Computed values

Task: estimate the DFT-r2SCAN result for interstitial N in Ir [Fm-3m] (most stable site, N next to 4 Ir).
Answer: vibrational energy ħω of N in the fixed host (lowest of three modes) 90 meV, vibrational energy ħω of N in the fixed host (middle of three modes) 90 meV and vibrational energy ħω of N in the fixed host (highest of three modes) 90 meV

Q: What does DFT-r2SCAN give for a N interstitial defect (N_i) in NiAl intermetallic [Pm-3m, #221] (alternative low-energy configuration, N coordinated to 2 Al and 4 Ni, 1.43 Å from the closest Al site of the defect-free lattice)?
A: The vibrational energy ħω of N in the fixed host (lowest of three modes) is 48 meV, the vibrational energy ħω of N in the fixed host (middle of three modes) is 48 meV and the vibrational energy ħω of N in the fixed host (highest of three modes) is 109 meV.

Task: estimate the DFT-r2SCAN result for a N interstitial defect (N_i) in Rh [Fm-3m, #225] (lowest-energy site, N coordinated by 6 Rh).
Answer: vibrational energy ħω of N in the fixed host (lowest of three modes) 59 meV, vibrational energy ħω of N in the fixed host (middle of three modes) 59 meV and vibrational energy ħω of N in the fixed host (highest of three modes) 59 meV

Task: estimate the DFT-r2SCAN result for a N interstitial defect (N_i) in Al [Fm-3m, #225] (lowest-energy site, N coordinated by 4 Al).
Answer: vibrational energy ħω of N in the fixed host (lowest of three modes) 73 meV, vibrational energy ħω of N in the fixed host (middle of three modes) 73 meV and vibrational energy ħω of N in the fixed host (highest of three modes) 73 meV

Task: estimate the DFT-r2SCAN result for the bound N–vacancy pair, with the vacancy on the Al site, in IrAl intermetallic [Pm-3m, #221] (nitrogen with 3 Al and 2 Ir in its coordination shell) (remark: the real crystal is probably full of vacancies, unlike this ideal one).
Answer: vibrational energy ħω of N in the fixed host (lowest of three modes) 50 meV, vibrational energy ħω of N in the fixed host (middle of three modes) 71 meV and vibrational energy ħω of N in the fixed host (highest of three modes) 114 meV